First-principles data

formula, case, functional, Einstein wavenumber ν̃_E in the stiffest direction with the remaining atoms held fixed [1/cm]
β-Si3N4, "O at an interstitial site, charge 0, Cs symmetry, atom: the defect's O, with 1 N and 1 Si as neighbours", PBEsol at r²SCAN's lattice, 642